First-principles data

adsorbate-free Pt(111) surface, ordered monolayer of the carboxylic acid C19H38O2 (R-COOH → RCOO* + ½ H2, R = octadecyl), surface density 5 molecules per nm², 1 in each cell / r²SCAN+rVV10 on rev-vdW-DF2 geometries (remark: this kind of calculation missed its lab check; such changes were mostly too negative) / Φ_coated − Φ_uncoated -2.18 eV